At the PBEsol level, Au$_3$Zr [Pmmn, No. 59] (relaxed using the r2SCAN functional, a the shortest axis and b the longest) shows a product of bulk resistivity and electron mean free path for current along a, with constant mean free path of 17.4 ×10⁻¹⁶ Ω m², a (ρ₀λ)_b, constant mean free path of 9.30 ×10⁻¹⁶ Ω m², a (ρ₀λ)_c, constant mean free path of 20.4 ×10⁻¹⁶ Ω m² and a resistivity × mean free path (constant MFP, based on direction-averaged conductivity) of 14.0 ×10⁻¹⁶ Ω m².
At the r²SCAN+SOC level, RuSiY [Pnma, No. 62] (structure optimized with r2SCAN, axes chosen so that c > a > b) shows a product of bulk resistivity and electron mean free path for current along a, with constant mean free path of 31.3 ×10⁻¹⁶ Ω m², a (ρ₀λ)_b, constant mean free path of 11.8 ×10⁻¹⁶ Ω m², a (ρ₀λ)_c, constant mean free path of 17.3 ×10⁻¹⁶ Ω m² and a resistivity × mean free path (constant MFP, based on direction-averaged conductivity) of 17.2 ×10⁻¹⁶ Ω m².
According to r²SCAN, Ir$_3$Y$_5$ [P6$_3$/mcm, No. 193] (cell and coordinates from the r²SCAN meta-GGA) (remark: the structure isn't fully relaxed) has a product of bulk resistivity and electron mean free path for current along a, with constant mean free path of 35.5 ×10⁻¹⁶ Ω m², a (ρ₀λ)_c, constant mean free path of 26.2 ×10⁻¹⁶ Ω m² and a resistivity × mean free path (constant MFP, based on direction-averaged conductivity) of 31.8 ×10⁻¹⁶ Ω m².
According to LAK, Al$_8$Mo$_3$ [C2/m, No. 12] (remark: not checked against measurements; it has a gap in HSE06, so may be no metal) has a ρ$_{xx}$ λ along a in the constant-mean-free-path approximation of 411 ×10⁻¹⁶ Ω m², a ρλ product (constant mean free path), yy, along b of 725 ×10⁻¹⁶ Ω m², a product of resistivity and mean free path (ρλ)_zz at constant λ of 445 ×10⁻¹⁶ Ω m², a ρλ product (constant mean free path), xz of -42.7 ×10⁻¹⁶ Ω m² and a direction-averaged ρ₀λ product (constant mean free path approximation) of 491 ×10⁻¹⁶ Ω m².
At the r²SCAN+SOC level, GeSbZr [P4/nmm, No. 129] (cell and coordinates from the r²SCAN meta-GGA) shows a product of bulk resistivity and electron mean free path for current along a, with constant mean free path of 14.1 ×10⁻¹⁶ Ω m², a (ρ₀λ)_c, constant mean free path of 59.9 ×10⁻¹⁶ Ω m² and a resistivity × mean free path (constant MFP, based on direction-averaged conductivity) of 18.9 ×10⁻¹⁶ Ω m².
According to PBEsol, NNi$_2$W$_3$ [P4$_1$32, No. 213] (cell and coordinates from the r²SCAN meta-GGA) has a ρ₀λ figure of merit in the constant-mean-free-path approximation of 35.9 ×10⁻¹⁶ Ω m².
According to HSE06, half-Heusler BiMgNi (cell and coordinates from the r²SCAN meta-GGA) has a ρ₀λ figure of merit in the constant-mean-free-path approximation of 11.2 ×10⁻¹⁶ Ω m².
At the RPBE level, HfRh$_3$ [Pm$\bar{3}$m, No. 221] (remark: not checked against measurements) shows a ρ₀λ figure of merit in the constant-mean-free-path approximation of 7.44 ×10⁻¹⁶ Ω m².
According to LAK, Al$_2$Y [Fd$\bar{3}$m, No. 227] (cell and coordinates from the r²SCAN meta-GGA) has a ρ₀λ figure of merit in the constant-mean-free-path approximation of 18.1 ×10⁻¹⁶ Ω m².
At the r²SCAN+SOC level, MoNTa [P4/nmm, No. 129] (cell and coordinates from the r²SCAN meta-GGA) (remark: the lattice has imaginary phonons at 295 K in one or more functionals) shows a product of bulk resistivity and electron mean free path for current along a, with constant mean free path of 9.66 ×10⁻¹⁶ Ω m², a (ρ₀λ)_c, constant mean free path of 94.0 ×10⁻¹⁶ Ω m² and a resistivity × mean free path (constant MFP, based on direction-averaged conductivity) of 13.8 ×10⁻¹⁶ Ω m².
At the LAK level, Cu$_4$ScSn [F$\bar{4}$3m, No. 216] (cell and coordinates from the r²SCAN meta-GGA) (remark: the lattice has imaginary phonons at 295 K in one or more functionals) shows a ρ₀λ figure of merit in the constant-mean-free-path approximation of 13.1 ×10⁻¹⁶ Ω m².
According to HSE06, MnP-type IrSi [Pnma] (r2SCAN structure, axes b < a < c) (remark: the lattice has imaginary phonons at 295 K in one or more functionals) has a product of bulk resistivity and electron mean free path for current along a, with constant mean free path of 84.8 ×10⁻¹⁶ Ω m², a (ρ₀λ)_b, constant mean free path of 8.36 ×10⁻¹⁶ Ω m², a (ρ₀λ)_c, constant mean free path of 26.7 ×10⁻¹⁶ Ω m² and a resistivity × mean free path (constant MFP, based on direction-averaged conductivity) of 17.8 ×10⁻¹⁶ Ω m².
According to PBEsol, NiP [Pbca] (r2SCAN structure, axes a < c < b) has a product of bulk resistivity and electron mean free path for current along a, with constant mean free path of 26.1 ×10⁻¹⁶ Ω m², a (ρ₀λ)_b, constant mean free path of 20.5 ×10⁻¹⁶ Ω m², a (ρ₀λ)_c, constant mean free path of 26.0 ×10⁻¹⁶ Ω m² and a resistivity × mean free path (constant MFP, based on direction-averaged conductivity) of 23.9 ×10⁻¹⁶ Ω m².
According to LAK, cubic Laves phase HfNi$_2$ (cell and coordinates from the r²SCAN meta-GGA) has a ρ₀λ figure of merit in the constant-mean-free-path approximation of 18.1 ×10⁻¹⁶ Ω m².
At the RPBE level, Ni2Si [Pnma] (remark: not checked against measurements) shows a product of bulk resistivity and electron mean free path for current along a, with constant mean free path of 11.1 ×10⁻¹⁶ Ω m², a (ρ₀λ)_b, constant mean free path of 12.2 ×10⁻¹⁶ Ω m², a (ρ₀λ)_c, constant mean free path of 12.9 ×10⁻¹⁶ Ω m² and a direction-averaged ρ₀λ product (constant mean free path approximation) of 12.0 ×10⁻¹⁶ Ω m².
At the r²SCAN+SOC level, ε-tantalum mononitride [P$\bar{6}$2m, No. 189] (cell and coordinates from the r²SCAN meta-GGA) shows a product of bulk resistivity and electron mean free path for current along a, with constant mean free path of 34.9 ×10⁻¹⁶ Ω m², a (ρ₀λ)_c, constant mean free path of 39.1 ×10⁻¹⁶ Ω m² and a resistivity × mean free path (constant MFP, based on direction-averaged conductivity) of 36.2 ×10⁻¹⁶ Ω m².
According to LAK, LuRhSn [P$\bar{6}$2m, No. 189] (cell and coordinates from the r²SCAN meta-GGA) has a product of bulk resistivity and electron mean free path for current along a, with constant mean free path of 20.7 ×10⁻¹⁶ Ω m², a (ρ₀λ)_c, constant mean free path of 13.3 ×10⁻¹⁶ Ω m² and a resistivity × mean free path (constant MFP, based on direction-averaged conductivity) of 17.5 ×10⁻¹⁶ Ω m².
At the r²SCAN level, L12 ScPd3 [Pm-3m] (remark: not checked against measurements) shows a ρ₀λ figure of merit in the constant-mean-free-path approximation of 12.0 ×10⁻¹⁶ Ω m².
According to r²SCAN, low-temperature covellite (copper monosulfide) (r2SCAN-relaxed structure, a < b < c) has a product of bulk resistivity and electron mean free path for current along a, with constant mean free path of 15.4 ×10⁻¹⁶ Ω m², a (ρ₀λ)_b, constant mean free path of 15.6 ×10⁻¹⁶ Ω m², a (ρ₀λ)_c, constant mean free path of 126 ×10⁻¹⁶ Ω m² and a resistivity × mean free path (constant MFP, based on direction-averaged conductivity) of 22.0 ×10⁻¹⁶ Ω m².
According to r²SCAN, D03 AlCu$_3$ (remark: not checked against measurements; the phonons aren't converged; the lattice has imaginary phonons at 295 K in one or more functionals) has a ρ₀λ figure of merit in the constant-mean-free-path approximation of 7.17 ×10⁻¹⁶ Ω m².
At the r²SCAN+SOC level, P$_2$Pt$_5$ [C2/c, No. 15] (r2SCAN-optimized geometry with lattice parameters b < c < a) shows a resistivity × mean free path (constant MFP, based on direction-averaged conductivity) of 22.1 ×10⁻¹⁶ Ω m².
At the HSE06 level, tetragonal pentamolybdenum trisilicide [I4/mcm, No. 140] (cell and coordinates from the r²SCAN meta-GGA) shows a product of bulk resistivity and electron mean free path for current along a, with constant mean free path of 16.3 ×10⁻¹⁶ Ω m², a (ρ₀λ)_c, constant mean free path of 19.6 ×10⁻¹⁶ Ω m² and a resistivity × mean free path (constant MFP, based on direction-averaged conductivity) of 17.3 ×10⁻¹⁶ Ω m².
According to r²SCAN+SOC, D024 TiPd3 [P63/mmc] (r2SCAN structure) has a product of bulk resistivity and electron mean free path for current along a, with constant mean free path of 46.3 ×10⁻¹⁶ Ω m², a (ρ₀λ)_c, constant mean free path of 27.9 ×10⁻¹⁶ Ω m² and a resistivity × mean free path (constant MFP, based on direction-averaged conductivity) of 38.0 ×10⁻¹⁶ Ω m².
At the HSE06 level, hcp zinc [P6$_3$/mmc, No. 194] (remark: not checked against measurements) shows a product of bulk resistivity and electron mean free path for current along a, with constant mean free path of 10.5 ×10⁻¹⁶ Ω m², a (ρ₀λ)_c, constant mean free path of 7.82 ×10⁻¹⁶ Ω m² and a direction-averaged ρ₀λ product (constant mean free path approximation) of 9.45 ×10⁻¹⁶ Ω m².